Computed values

At the HSE06 on r2SCAN+rVV10 geometries level, La-doped rocksalt AlN with 8.33% of the cation sites substituted (stress-free, one quasi-random Al44La4N48 cell) (remark: the same calculation in r2SCAN+rVV10 missed its lab check) shows an energy relative to the wurtzite phase of 480.7 meV per formula unit.

According to r2SCAN+rVV10, zb-GaN:In with In on 33.3% of cation sites (stress-free, one quasi-random Ga32In16N48 cell) (remark: not checked against measurements) has an energy relative to the wurtzite phase of 11.8 meV per formula unit.

According to LDA, rock salt AlN with Sc on 25% of the cation sites (stress-free, one quasi-random Al36Sc12N48 cell) (remark: the same calculation in r2SCAN+rVV10 missed its lab check) has an energy relative to the wurtzite phase of 23.8 meV per formula unit.

According to LDA, layered hexagonal AlN co-doped with 33.3 cat% Zn and 16.7 cat% Ta, held flat (stress-free, one quasi-random Al24Zn16Ta8N48 cell) (remark: not checked against measurements) has an energy relative to the wurtzite phase of 101.9 meV per formula unit.

According to GGA-PBEsol, zinc blende ZnO doped with In on 4.17% of cation sites, charge-compensated by cation vacancies on 2.08% of cation sites (stress-free, one quasi-random Zn45In2O48 cell) (remark: not checked against measurements) has an energy relative to the wurtzite phase of 15.3 meV per formula unit.

At the GGA-PBEsol level, zb-Al₀.₇₅Sc₀.₂₅N:Ga with Ga on 8.33% of cation sites (stress-free, one quasi-random Al32Sc12Ga4N48 cell) (remark: not checked against measurements) shows an energy relative to the wurtzite phase of 87.1 meV per formula unit.

At the GGA-PBEsol level, zb-AlN:B with B on 16.7% of cation sites (stress-free, one quasi-random Al40B8N48 cell) (remark: not checked against measurements) shows an energy relative to the wurtzite phase of 38.6 meV per formula unit.

According to r2SCAN+rVV10, ZB Al₀.₇₅Sc₀.₂₅N:Zn (Zn on 18.8% of cation sites, compensating V_N on 6.25% of N sites) (stress-free, one quasi-random Al27Sc12Zn9N45 cell) (remark: not checked against measurements) has an energy relative to the wurtzite phase of 94.4 meV per formula unit.

At the GGA-PBEsol level, Ge-doped layered hexagonal Al₀.₆₇Sc₀.₃₃N with charge-compensating cation vacancies (Ge on 12.5%, vacancies on 4.17% of cation sites), layers held flat (stress-free, one quasi-random Al24Sc16Ge6N48 cell) (remark: not checked against measurements) shows an energy relative to the wurtzite phase of 76.9 meV per formula unit.

According to r²SCAN, Zn/Hf co-doped rocksalt AlN with 12.5% Zn and 12.5% Hf on the cation sites (stress-free, one quasi-random Al36Zn6Hf6N48 cell) (remark: the same calculation in r2SCAN+rVV10 missed its lab check) has an energy relative to the wurtzite phase of 300.2 meV per formula unit.

At the r2SCAN+rVV10 level, zb-Ga₀.₇₅Sc₀.₂₅N:Gd with Gd on 16.7% of cation sites (stress-free, one quasi-random Ga28Sc12Gd8N48 cell) (remark: not checked against measurements) shows an energy relative to the wurtzite phase of 73.4 meV per formula unit.

According to GGA-PBEsol, h-BN-like Ga₀.₇₅Sc₀.₂₅N with 8.33% B substitution on the cation sublattice, layers constrained to be planar (stress-free, one quasi-random Ga32Sc12B4N48 cell) (remark: not checked against measurements) has an energy relative to the wurtzite phase of 237.0 meV per formula unit.

According to GGA-PBEsol, zinc blende AlN with Y on 41.7% of the cation sites (stress-free, one quasi-random Al28Y20N48 cell) (remark: not checked against measurements) has an energy relative to the wurtzite phase of 99.9 meV per formula unit.

According to r²SCAN, Mg/Hf co-doped zinc-blende AlN (8.33% Mg and 8.33% Hf, as fractions of cation sites) (stress-free, one quasi-random Al40Mg4Hf4N48 cell) (remark: not checked against measurements) has an energy relative to the wurtzite phase of 53.8 meV per formula unit.

At the GGA-PBEsol level, rock salt GaN (stress-free) (remark: the same calculation in r2SCAN+rVV10 missed its lab check) shows an energy relative to the wurtzite phase of 860.5 meV per formula unit.

At the LDA level, Mg/Ta co-doped rocksalt GaN with 33.3% Mg and 16.7% Ta on the cation sites (stress-free, one quasi-random Ga24Mg16Ta8N48 cell) (remark: the same calculation in r2SCAN+rVV10 missed its lab check) shows an energy relative to the wurtzite phase of 169.4 meV per formula unit.